Calculated properties

Compound  Symmetry  System  Method  Remark  e²qQ/h (⁹¹Zr) [MHz]  Atomic spin population (Voronoi partitioning) [electrons]
monoclinic ZrO2  P21/c  Ga on Zr's site next to Sc on Zr's site, charge -1, spin 1/2, about C1 symmetry, nucleus: Zr with 7 O at 2.05 to 2.29 Å, 4.75 Å from the atom with the most spin  PBEsol on HSE06 geometries  this charge is never the stable one  -27.3  0.001